r2SCAN predicts that TiSiTe (P4/nmm) has a logarithmic mean energy of the phonons that couple in r2SCAN of 24.3 meV and a product of λ and the phonons' mean square energy in r2SCAN of 175 meV².

r²SCAN+rVV10 gives Cs2Pb3 (#148) a magnetic moment of 0.0 μB/atom.

r2SCAN gives Na3TaO4 (#12) (remark: without LO-TO splitting) a highest zone-center phonon of 807 cm-1.

r2SCAN predicts that HoCuGeCl6 (#146) has a static dielectric constant of 11.